- La3Ge in Pm-3m: WC (remark: doubtful) mean Fermi velocity 3.491 10⁵ m/s
- Ca3Zn in Pm-3m: HSE06 (remark: doubtful) mean Fermi velocity 4.324 10⁵ m/s
- Pd3Cu in Pm-3m: LDA+SOC (remark: doubtful) mean Fermi velocity 3.110 10⁵ m/s
- SrMgIrGa in R3m, on the lattice of SrMgNiGa: LDA (remark: doubtful) mean Fermi velocity 4.748 10⁵ m/s
- TiPtNiZn in I-4m2, -2.25% uniaxial strain along [100], other dimensions held: LDA mean Fermi velocity 1.547 10⁵ m/s, energy relative to the unstrained cell 5.377 meV/atom, uniaxial stress, positive in tension -5.859 GPa
- Ta2NbIn in P4/mmm: OFR2 (remark: doubtful) mean Fermi velocity 3.473 10⁵ m/s
- SnAgGe in F-43m, on the lattice of SnPtGe: PBEsol (remark: doubtful) mean Fermi velocity 9.265 10⁵ m/s
- Ag2In in Immm: r2SCAN (remark: doubtful) mean Fermi velocity 12.42 10⁵ m/s
- PtCdAgZn in P4mm, on the lattice of PtAuAgZn: r2SCAN (remark: doubtful) mean Fermi velocity 8.775 10⁵ m/s
- L12 Pt3Ag, +1.6% uniaxial strain along [001], other dimensions held: rVV10 mean Fermi velocity 3.876 10⁵ m/s, energy relative to the unstrained cell 3.006 meV/atom, uniaxial stress, positive in tension 3.562 GPa
- CaCd2In in Fm-3m, on the lattice of CaAg2In: PBEsol (remark: doubtful) mean Fermi velocity 10.47 10⁵ m/s
- Sr2RhGa in R3m: HSE06 (remark: doubtful) mean Fermi velocity 5.075 10⁵ m/s
- Ba2CoGa in R3m, +1% uniaxial strain along [11-20]: MS-B86bl (remark: doubtful) mean Fermi velocity 1.949 10⁵ m/s
- Ni2AuZn in Cmmm: LAK (remark: doubtful) mean Fermi velocity 3.449 10⁵ m/s
- hcp cadmium in P63/mmc, -1.5% uniaxial strain along [11-20]: rSCAN (remark: doubtful) mean Fermi velocity 12.39 10⁵ m/s, energy relative to the unstrained cell 0.644 meV/atom
- LaScNiCu in Amm2: LDA (remark: doubtful) mean Fermi velocity 2.866 10⁵ m/s